Simulation summary

| Crystal | Case | Functional | Total spin population on the C atoms [electrons] | Total spin population on the Mg atoms [electrons] | Total spin population on the O atoms [electrons] | Total spin population on the Si atoms [electrons] |
|---|---|---|---|---|---|---|
| 4H-carborundum | (Mg_Si + O_C) complex, 4H phase, S = 1/2 center at the C h site and Si k site, net charge +1 e, local symmetry close to C1 | HSE | 0.91 | 0.05 | 0.00 | 0.03 |